We ran rev-vdW-DF2 on an ordered monolayer of the carboxylic acid C9H18O2 (R-COOH → RCOO* + ½ H2, R = octyl) on bare WC(0001), ending in W (remark: not checked against measurements; a small difference, which magnifies errors; at one density or more, a carboxylate has bent over, and binds through its carbon too) and found that its ΔE$_{rxn}$ per additional molecule for a coverage change from 3.90 to 4.55 nm⁻² (exothermic if negative) is -3.1 eV and its ΔE$_{rxn}$ per additional molecule for a coverage change from 4.55 to 5.47 nm⁻² (exothermic if negative) is -2.7 eV.
When an ordered monolayer of the carboxylic acid C12H25NO2 (R-COOH → RCOO* + ½ H2, R = 11-aminoundecyl) on pristine Ta(110) is calculated with rev-vdW-DF2 (remark: not checked against measurements; a small difference, which magnifies errors; at one density or more, a carboxylate has bent over, and binds through its carbon too), the ΔE$_{rxn}$ per additional molecule for a coverage change from 3.72 to 4.35 nm⁻² (exothermic if negative) is -3.1 eV and the ΔE$_{rxn}$ per additional molecule for a coverage change from 4.35 to 5.21 nm⁻² (exothermic if negative) is -3.3 eV.
When an ordered monolayer of the alcohol C4H10O (R-OH → RO* + ½ H2, R = butyl) on bare Ni(111) is calculated with rev-vdW-DF2 (remark: not checked against measurements; a small difference, which magnifies errors), the ΔE$_{rxn}$ per additional molecule for a coverage change from 3.85 to 4.81 nm⁻² (exothermic if negative) is -0.9 eV and the ΔE$_{rxn}$ per additional molecule for a coverage change from 4.81 to 5.50 nm⁻² (exothermic if negative) is 0.2 eV.
We ran optB88-vdW on rev-vdW-DF2 geometries on an ordered monolayer of the amine C4H11N (R-NH2 → RNH2*, R = butyl) on pristine (110) face of NiAl (remark: not checked against measurements; a small difference, which magnifies errors) and found that its ΔE$_{rxn}$ per additional molecule for a coverage change from 3.46 to 4.33 nm⁻² (exothermic if negative) is -0.8 eV.